First-principles data

DFT-LDA gives TiVWGe₆ [P2] a near-Fermi-level density of states (DOS, window half-width ≈ 0.2 eV) of 0.472 states/eV per atom.
r²SCAN gives delta-HfN a near-Fermi-level density of states (DOS, window half-width ≈ 0.2 eV) of 0.294 states/eV per atom and a mean Fermi speed of 11.19 10⁵ m/s.
AM05 predicts that LaPd2P2 [I4/mmm] has a near-Fermi-level density of states (DOS, window half-width ≈ 0.2 eV) of 0.296 states/eV per atom.
r²SCAN gives LiTl₃Ga₃Bi [P4mm] (remark: doubtful) a near-Fermi-level density of states (DOS, window half-width ≈ 0.2 eV) of 0.232 states/eV per atom.
GGA-PBEsol predicts that a 2D slab of TaO₂ has a near-Fermi-level density of states (DOS, window half-width ≈ 0.2 eV) of 0.629 states/eV per atom.
GGA-PBEsol predicts that Si₃GeSn₂ [Imm2] ([010] axis strained uniaxially by +3%) has a near-Fermi-level density of states (DOS, window half-width ≈ 0.2 eV) of 0.142 states/eV per atom, an energy difference ΔE with respect to the unstrained lattice of 5.925 meV/atom and a uniaxial stress (tension positive) of 2.348 GPa.
LAK gives W₅Mo [Cmmm] a near-Fermi-level density of states (DOS, window half-width ≈ 0.2 eV) of 0.375 states/eV per atom.
vdW-DF-cx predicts that Hf₃RuN₄ [R3̄m] (using the Hf₃NbN₄ cell parameters) has a near-Fermi-level density of states (DOS, window half-width ≈ 0.2 eV) of 0.214 states/eV per atom.
GGA-PBEsol predicts that Ba₂VNbO₆ [P4/mmm] ([001] axis strained uniaxially by +0.75%) has a near-Fermi-level density of states (DOS, window half-width ≈ 0.2 eV) of 0.286 states/eV per atom, a spin polarisation near the Fermi level of 38.44 %, an energy difference ΔE with respect to the unstrained lattice of 0.476 meV/atom and a uniaxial stress (tension positive) of 1.823 GPa.
GGA-PBEsol gives MoFe2Al [Fm-3m] (on the lattice of CrFe2Al) a near-Fermi-level density of states (DOS, window half-width ≈ 0.2 eV) of 0.821 states/eV per atom, a mean Fermi speed of 2.133 10⁵ m/s, a spin polarisation near the Fermi level of 71.46 %, a Voigt–Reuss–Hill shear modulus of 107.1 GPa, a Young's modulus E in the Hill approximation of 292.8 GPa and an elastic stiffness constant C11 of 439.8 GPa.
r2SCAN+rVV10 gives Ba2CoWO6 [Fm-3m] (+1.5% biaxial strain in the (001) plane) (remark: doubtful: the cells may be in different spin or electronic states, so their differences needn't come from the stated change) a near-Fermi-level density of states (DOS, window half-width ≈ 0.2 eV) of 0.300 states/eV per atom.
r²SCAN gives Ni2GeSi [P21] (-0.5% biaxial strain in the (001) plane) a near-Fermi-level density of states (DOS, window half-width ≈ 0.2 eV) of 0.336 states/eV per atom, an energy difference ΔE with respect to the unstrained lattice of 0.316 meV/atom and an average of the two in-plane principal stresses (tension taken as positive) of -0.833 GPa.
WC predicts that C15 YAl₂ (using the LuAl₂ cell parameters) has a near-Fermi-level density of states (DOS, window half-width ≈ 0.2 eV) of 0.648 states/eV per atom.
GGA-PBEsol gives Ag₂PdPbO₄ [I4̄m2] (at 4.5 GPa) a near-Fermi-level density of states (DOS, window half-width ≈ 0.2 eV) of 0.426 states/eV per atom.
SCAN predicts that PdNi [P6̄m2] (biaxial ε_∥ = +0.75%, (101̄0) plane) (remark: doubtful: the cells may be in different spin or electronic states, so their differences needn't come from the stated change) has a near-Fermi-level density of states (DOS, window half-width ≈ 0.2 eV) of 1.147 states/eV per atom, a mean Fermi speed of 2.773 10⁵ m/s, a spin polarisation near the Fermi level of -77.33 % and a largest on-site spin moment of 0.981 Bohr magnetons.
GGA-PBE gives Hf6NiSb2 [P-62m] a near-Fermi-level density of states (DOS, window half-width ≈ 0.2 eV) of 0.566 states/eV per atom.